Computed values

formula	space group	case	theory	remark	result
PdRhBaSb₂(100) slab	P4/nmm	film thickness 9.4 Å	optB86b-vdW	doubtful: it includes the strain energy of another functional's geometry	surface energy 0.9 J/m²
Eu₂CN₂Cl₂(100) slab	C2/m	film thickness 4.7 Å	GGA-PBEsol	-	ionization energy 2.6 eV
Ag₂CaSr	Pmma	neutral strontium self-interstitial, 32 atoms per supercell	GGA-PBEsol	-	density of states within about 0.4 eV of the Fermi level 0.591 states/eV per atom
Al₂BP₃	-	film with its surfaces parallel to the (100) planes, ca. 7 Å thick, in the ordered crystal's own setting, outermost P sites occupied by Sb	DFT-LDA	-	electron affinity 5.0 eV
InAgTeSe	Pc	-	PET-OMat-S (machine-learned potential)	-	bulk modulus 39 GPa
2H-TaS2	P63/mmc	sheet, 1 layer	rev-vdW-DF2	-	theoretical band gap 0.0 eV
Zr₃Hf₂ScN₆(010) slab	C2/m	film thickness 9.6 Å	HSE	-	work function 2.7 eV
Mo₂TiHf₅C₄N₄	C2	-	r²SCAN	doubtful: the cells may differ in a second way, such as a distortion that only some of them made, so their differences needn't come from the stated change	mean distance to the nearest neighbour 2.184 Å